B2NSb in P3m1, (0001) in-plane biaxial strain of +1% / DFT-r2SCAN / volume: 12.3 Å³/atom
Sr in Im-3m, +0.8% biaxial strain in the (001) plane / DFT-PBEsol / density of states within about 0.2 eV of the Fermi level: 1.134 states/eV per atom / energy relative to the unstrained cell: 0.076 meV/atom / mean in-plane stress, positive in tension: 0.066 GPa
CuCdInO3 in P3m1, pressure: 15 GPa / DFT-PBEsol / volume: 11.0 Å³/atom
ZrNbF6 in Fm-3m, +1% (111) biaxial strain, out-of-plane dimension fixed / DFT-PBE / calculated band gap: 0.00 eV
Sb2FeAlO6 in C2/m / DFT-PBEsol (remark: doubtful) / magnetic moment: 0.25 μB/atom
GaAlS3 in Cm / DFT-PBE / electron effective mass: 0.20 m_e
CuHfTiBi3 in Pmm2 / DFT (LDA) / volume: 21.6 Å³/atom
ordered PbGe0.5Si2.5 in Cmm2, +1.6% uniaxial strain parallel to [001] / DFT-PBE / lattice constant a: 8.187 Å / lattice constant b: 8.230 Å / lattice constant c: 6.073 Å / density: 5.093 g/cm³ / mean distance to the nearest neighbour: 2.492 Å / shortest distance from Ge to its first shell of neighbours: 2.473 Å
BaSrHfNbO6 in P4/nmm / DFT-PBEsol / density of states within about 0.4 eV of the Fermi level: 0.231 states/eV per atom
hexagonal GaN, under +3.6% shear between [0001] and [11-20] / RPBE / energy relative to the unstrained cell: 3.986 meV/atom / shear stress: 2.980 GPa
Mn2SeSO8 in Amm2, (001) in-plane biaxial strain of +2% / DFT-PBE / magnetic moment: 0.83 μB/atom
CdZnO2 in P3m1, +1.5% biaxial strain in the (0001) plane, other dimensions held / HSEsol / calculated band gap: 1.32 eV
Mo3ReS7Se in P3m1 / DFT (LDA) (remark: doubtful: it includes the strain energy of another functional's geometry) / formation energy: -0.92 eV/atom
Ge2Si5C5 in Cm, pressure: 8 GPa / GFN1-xTB (tight binding) (remark: doubtful: it relaxed to a cell whose proportions differ from the given one's by over 8%) / density of states within about 0.4 eV of the Fermi level: 0.302 states/eV per atom
Co2FeMg in P4/mmm / EAM (force field) (remark: doubtful: it relaxed to a cell whose proportions differ from the given one's by over 8%) / volume: 14.0 Å³/atom
Al3InN4 in Cm, -1.5% uniaxial strain along [010] / HSE06@PBE / calculated band gap: 3.43 eV
half-Heusler CoMnSb / DFT-PBEsol / elastic constant C12: 97.45 GPa / elastic constant C44: 59.57 GPa / largest spin moment on one atom: 3.057 μB / Poisson's ratio (Hill average): 0.309 / longitudinal speed of sound in a polycrystal: 5.151 km/s / transverse speed of sound in a polycrystal: 2.707 km/s
ordered GaSe0.5S0.5, isolated sheet, in-plane εxx = εyy = +2% / DFT-PBE (remark: without LO-TO splitting) / highest zone-center phonon: 320 cm-1
GaAs in R-3m / HSE06@PBE / calculated smallest direct gap: 1.190 eV [experiment: GaAs (cubic, F-43m): band gap 1.35 eV]
Tl3SbS3 in R3m / DFT-PBEsol (remark: doubtful) / static dielectric constant: 25.4
GeSe2, isolated sheet / PW91 / formation energy: -0.13 eV/atom
Ge2PBr, sheet, +1% biaxial strain in its plane / MACE-MPA-0 (machine-learned potential) / lowest optical phonon at the zone centre (negative if imaginary): -45.13 cm⁻¹
KFeSe2 in C2/c, (001) in-plane biaxial strain of -1.5% / DFT (LDA) / electron effective mass: 1.99 m_e
CrMoO6, isolated sheet / DFT-PBE (remark: doubtful) / work function: 7.20 eV